Calculated properties

1. ordered Hf0.5Zr0.5SSe (P21/m), neutral Zr on the Hf site, 24-atom supercell, elemental reference states: LDA (remark: doubtful: it includes the strain energy of another functional's geometry) formation energy 0.0 eV
2. ScZr2Fe (Pnma), W substituting for Sc, 25% W: SCAN+rVV10 density of states N(E) averaged over approximately EF ± 0.4 eV 1.055 states/eV per atom
3. WCaO4 (C2/c), substitutional Ti on the W site, 1-in-4 replacement: LDA+U calculated largest gap near EF 3.526 eV, calculated HOMO-LUMO energy gap ΔEHL 0.000 eV
4. TiHf2Mg3N6, (100) thin film, with a thickness of about 13 Å, orientation given in the ordered crystal's own axes: MS0 CBM depth below vacuum 2.6 eV
5. NbSe2 (Cm), substitutional Sb on the Se site (site 2 of 2), 1-in-24 replacement: BEEF-vdW (remark: doubtful: the cells may differ in a second way, such as a distortion that only some of them made, so their differences needn't come from the stated change) density of states N(E) averaged over approximately EF ± 0.4 eV 0.684 states/eV per atom
6. Ba2PtAl (R3m): r2SCAN calculated VBM–CBM gap 0.0 eV
7. Ru2Zr3Si4 (C2/m): r2SCAN ΔEf -0.9 eV per atom
8. 4H-AgI, 2D slab, 1 monolayer: PET-OMat-S+D3(BJ) (machine-learned potential) energy of cleavage 0.3 J/m²
9. AlCuCoRu (110) (F-43m), 8.2 Å thick: HISS (remark: doubtful: it includes the strain energy of another functional's geometry) surface formation energy 1.5 J/m²
10. double perovskite MoYBa2O6, substitutional Sn on the Mo site, 1-in-4 replacement: r2SCAN density of states N(E) averaged over approximately EF ± 0.4 eV 0.293 states/eV per atom
11. WNb3HfC5 (R3m), substitutional vanadium on the Hf site, 1-in-4 replacement: r2SCAN-L (remark: doubtful: the cells may differ in a second way, such as a distortion that only some of them made, so their differences needn't come from the stated change) density of states N(E) averaged over approximately EF ± 0.4 eV 0.373 states/eV per atom
12. La2TiIr4P3 (P-4m2), neutral Ti-on-Ir antisite (site 3 of 3), 30-atom cell: r2SCAN density of states N(E) averaged over approximately EF ± 0.4 eV 0.602 states/eV per atom